First-principles data

PET-OMAD-S (machine-learned potential) run on CdSnBr6 (R-3) (remark: without LO-TO splitting) finished: maximum zone-center phonon frequency (no LO-TO splitting) = 191 1/cm